| formula | symmetry | system | method | result | measured |
|---|---|---|---|---|---|
| NaBeMnSe3 | Cmcm | - | r²SCAN | per-atom electron population of the occupied Mn(3d) states 5.3; occupied Mn 3d band center relative to the Fermi level -3.46 eV; per-atom electron population of the occupied Se(4p) states 4.7; occupied Se 4p band center relative to the Fermi level -2.95 eV | - |
| hilgardite (Ca2B5O9Cl·H2O) | Cc, #9 | - | r2SCAN shifted to the HSE06 gap | index of refraction along b at a wavelength of 589 nm 1.64; refractive index n for 589 nm light polarised at 8° to the c axis 1.65; refractive index at 589 nm for light polarized almost perpendicular to the bc plane 1.67 | refractive index = 1.636 (hilgardite, at 589 nm, single listed value) |
| MnNi12In3 | P4/mmm, #123 | - | r²SCAN | mean Bader basin volume V_Bader of Mn 10.2 Å³; mean Bader basin volume V_Bader of Ni 12.0 Å³; mean Bader basin volume V_Bader of In 14.0 Å³ | - |
| NaLiMoBr6 | P-31c | - | r2SCAN+U+rVV10 | total magnetic moment per atom 0.22 Bohr magnetons per atom | - |
| Zr4InGe7 | I-4m2, #119 | - | r²SCAN | real part of the dielectric function at 633 nm 8.5; ε2 at 633 nm 27 | - |
| Ba2TaAs3 | Cmcm, #63 | - | r2SCAN+rVV10 | elastic shear modulus 25.9 GPa; Young's modulus 66.8 GPa; Poisson's ratio (μ) 0.29; density 6.67 g/cm^3; bulk modulus −V(∂P/∂V) 52.0 GPa; elastic anisotropy (universal index) 1.2 | - |
| ScZrPd2Zn2 | P-3m1, #164 | - | r²SCAN | electric field gradient Vzz at Sc 1.05 ×10²¹ V/m²; scandium electric field gradient (EFG) asymmetry parameter 0.00; absolute value of the nuclear quadrupole coupling constant of scandium 5.58 MHz; highest pure quadrupole resonance frequency of scandium 1.20 MHz; electric field gradient Vzz at Zr 3.53 ×10²¹ V/m²; zirconium electric field gradient (EFG) asymmetry parameter 0.00 | - |
| Ca2Mg3Pt2Ga | Cm | - | r²SCAN | imaginary part of the interband dielectric function at 3 eV 7.4; imaginary part of the interband dielectric function at 5 eV 3.4 | - |
| NaLiB4O7 | Fdd2, #43 | - | r²SCAN | mean Bader basin volume V_Bader of Na 8.2 Å³; mean Bader basin volume V_Bader of Li 3.2 Å³; mean Bader basin volume V_Bader of B 1.4 Å³; mean Bader basin volume V_Bader of O 14.6 Å³ | - |
| CoRh9Pt2 | P4/mmm | - | r²SCAN | unsigned on-site spin magnetic moment (Co, w/ SOC) 2.29 μB; total spin moment M_spin with spin–orbit coupling (SOC) 3.77 μB per formula unit | - |
| CsCuNpTe3 | Cmcm, #63 | - | r2SCAN+rVV10 | total magnetic moment per atom 0.00 Bohr magnetons per atom | - |
| KIn2PuBr6 | R3, #146 | - | r2SCAN+U | hull distance 31 meV per atom; density 4.20 g/cm^3 | - |
| Y2ZnPtO6 | P2_1/c, #14 | - | r²SCAN | formation energy per atom -2.49 eV/atom | - |
| Rb3AgPd2F9 | P-3m1, #164 | - | r²SCAN | cell volume per atom 16.1 Å3/atom | - |
| TiPtZnAl | F-43m, #216 | - | r²SCAN | density of states at the Fermi level with spin-orbit coupling 0.45 per eV per atom; cohesive energy including spin-orbit coupling 4.40 eV/atom | - |
| ordered YSb0.25As0.5P0.25 | P2/m, #10 | - | r2SCAN+rVV10 | mean Bader basin volume V_Bader of Y 15.7 Å³; mean Bader basin volume V_Bader of Sb 38.4 Å³; mean Bader basin volume V_Bader of As 33.9 Å³; mean Bader basin volume V_Bader of P 33.0 Å³ | - |
| Ag2Sc2NpSe6 | C2/m, #12 | - | r2SCAN+rVV10 | average Bader charge of Ag 0.40 e; average Bader charge of Sc 1.80 e; average Bader charge of Np 1.87 e; average Bader charge of Se -1.04 e | - |
| TlRuCl6 | C2/c | - | r2SCAN+rVV10 | energy separation to the next valence band of the same spin 0.23 eV | - |
| Cs2RbTaPo4 | I-42m, #121 | - | r2SCAN+rVV10 | average Bader charge of Cs 0.75 e; average Bader charge of Rb 0.78 e; average Bader charge of Ta 1.31 e; average Bader charge of Po -0.90 e | - |
| NbVMo | I4mm, #107 | - | r²SCAN | elastic tensor component C11 332 GPa; elastic tensor component C12 144 GPa; elastic tensor component C13 147 GPa; elastic tensor component C33 318 GPa; elastic tensor component C44 14.9 GPa; elastic tensor component C66 15.9 GPa | - |
| Rb3SmTb2Te6 | C2/m, #12 | - | r2SCAN+rVV10 | a-axis hole effective mass 0.38 m0; b-axis hole effective mass 0.38 m0; hole effective mass perpendicular to the ab plane 2.5 m0 | - |
| Fr2PdF4 | P4/mmm | - | r²SCAN | electric field gradient Vzz at Fr 17.4 ×10²¹ V/m²; francium electric field gradient (EFG) asymmetry parameter 0.35; electric field gradient Vzz at F 14.7 ×10²¹ V/m²; fluorine electric field gradient (EFG) asymmetry parameter 0.07 | - |
| Sc4NiC2 | Cmcm, #63 | - | r²SCAN | magnetic moment at the Ni site -0.05 μB | - |
| MgCuSi | P4/nmm, #129 | - | r²SCAN | imaginary part of the interband dielectric function at 3 eV 25; imaginary part of the interband dielectric function at 5 eV 6.4 | - |
| LiTl3Np2Te6 | C2/m, #12 | 237Np Mössbauer effect | r2SCAN+rVV10 | Np Mössbauer isomer shift with respect to NpAl2 4 mm/s | - |
| Mg2ZrPd9 | P4/mmm, #123 | - | r²SCAN | mean ε2 over 800–2500 nm (interband only, no Drude term) 25 | - |
| orthorhombic SrH2 | - | - | HSE06 | theoretical electronic band gap 4.16 eV | - |
| CsGa3 | I-4m2 | - | r²SCAN | per-atom electron population of the occupied Cs(5p) states 5.9; band center ε_5p − E_VBM of occupied Cs states -9.96 eV; per-atom electron population of the occupied Ga(4s) states 1.1; band center ε_4s − E_VBM of occupied Ga states -6.06 eV; per-atom electron population of the occupied Ga(4p) states 2.1; band center ε_4p − E_VBM of occupied Ga states -2.96 eV | - |
| Sc3CuGa3Ge2 | P-62m, #189 | - | r²SCAN | C_abs/V of a small sphere in water (400–700 nm) 12 μm²/μm³; C_abs/V of a small sphere in water (700–1350 nm) 3.9 μm²/μm³ | - |
| Y3Ni6Sn5 | Immm, #71 | - | r²SCAN | C_abs/V of a small sphere in water (400–700 nm) 17 μm²/μm³; C_abs/V of a small sphere in water (700–1350 nm) 6.6 μm²/μm³ | - |
| ordered MgZr0.5Ti0.5N2 | P2/m, #10 | - | r2SCAN+SOC | electronic band gap at the r2SCAN+SOC level 0.91 eV | - |
| MgAuZn2 | Pmmn, #59 | - | r²SCAN | dip position in the reflection spectrum 690 nm; reflectance at the local minimum of the reflection spectrum 63 % | - |